First-principles data

## InMn2GaO6 (R3), Pb substituting for Ga, 1 in 4
DFT-LDA results
theoretical ε(lowest unoccupied) − ε(highest occupied): 0.000 eV